Simulation summary

Q: What does optB88-vdW on rev-vdW-DF2 geometries give for an ordered monolayer of the phosphonic acid C4H11O3P (R-PO(OH)2 → RPO3H* + ½ H2, R = butyl) on clean Co(0001) single-crystal surface (3.81 molecules per nm², 1 per cell) (remark: this kind of calculation missed its lab check; such changes were mostly too negative; noisy by about 0.05 eV)?
A: The work function change upon coating is -1.45 eV.

Task: estimate the r²SCAN result for an O atom (bonded to 2 Ga and 1 Zn; 3.89 Å from the defect) at an O vacancy (charge 0; the missing O was bonded to 3 Ga; nearest metals Ga at 1.4 Å, Ga at 1.7 Å, Ga at 2.1 Å, Ga at 3.5 Å and Ga at 3.5 Å) in In-Ga-Zn oxide (amorphous, 1:3:2 metal atomic ratio) (remark: such values missed their lab check; a learned potential made the glass; the sign means little, as η is near 1).
Answer: ¹⁷O quadrupole coupling C_Q (eQV_zz/h) -4.87 MHz and η (EFG) 0.95

Task: estimate the ωB97X-D3(BJ) result for the product complex of the gas-phase ligand exchange Co(tmeda)Cl2 + AlH3 → CoH(tmeda)Cl + AlH2Cl (quartet; tmeda: tetramethylethylenediamine).
Answer: cobalt–chlorine distance for the bond that the reaction cleaves 3.93 angstrom, Mayer bond order for the cobalt–chlorine bond that undergoes cleavage in the reaction 0.00, aluminum–hydrogen distance for the bond that the reaction cleaves 1.70 angstrom, Mayer bond order for the aluminum–hydrogen bond that undergoes cleavage in the reaction 0.55, Co-H internuclear distance for the bond formed in going from reactants to products 1.75 angstrom and Mayer bond order (MBO) of the Co–H bond created during the reaction 0.41

Task: estimate the optB88-vdW//PBE0-D3(BJ) result for the gas-phase reaction WH2Cp2 → WHCp2 + H (remark: not checked against measurements).
Answer: reaction enthalpy Δ_rH at T = 298 K 315.4 kJ mol⁻¹

Q: What does ωB97M-V/SMD//B3LYP-D4 give for the aqueous cleavage of the Si-Si bond of SiH3-SiH3 (a cluster model of silicon) by OH⁻ with N(CH3)4⁺ (3 further explicit waters, etchant at 1 mol/L, its parts already together, associative path) (remark: this method missed its lab check)?
A: The ΔG‡ at 25 °C (maximum rise in G from the reactants or any prior minimum) is 41.6 kJ mol⁻¹ and the lg(k/s⁻¹) per bond from Eyring theory at 25 °C and c(preassociated etchant) = 1 mol/L is 5.5.

Task: estimate the r2SCAN+rVV10 result for 3-hexyne adsorbed on TiN(111), with a full layer of NH in the places of the next N (coverage 0.68 per nm², intact) (remark: an idealized termination).
Answer: sum of the net atomic Bader charges over the adsorbate -0.01 e and Φ(with adsorbate) − Φ(without adsorbate) 0.03 eV

Q: What does LDA give for rutile-phase TiO2 containing 2 La in place of Ti and 1 vacant O site per 8 formula units (lowest arrangement found, (101) film clamped to the lattice of MoO2, space group P1) (remark: not checked against measurements; the rutile cell is probably only metastable; the rutile cell is partly reconstructed; for one orientation of the dopants)?
A: The elastic strain energy relative to the stress-free state is 58.1 meV per formula unit, the mean biaxial stress (negative if compressive) is -6.2 GPa, the in-plane film strain due to the basal lattice mismatch (positive if tensile) is -2.96 % and the in-plane lattice-mismatch strain via c (negative if compressive) is -9.04 %.

Q: What does r2SCAN+rVV10 give for a full inhibitor layer of 3-hexyne (bound by hexyne + H* → C6H11*) on m-ZrO2(-111) hydroxylated with 4.5 bridging OH nm⁻² (1.33 nm² cell, 3.0 molecules per nm²) (remark: this method missed its lab check on layers' densities and losses; sensitive to the site; this layer may not form)?
A: The reaction energy per molecule, averaged over the layer is -1.95 eV and the reaction energy of re-inserting the least stable molecule into the layer is -2.02 eV.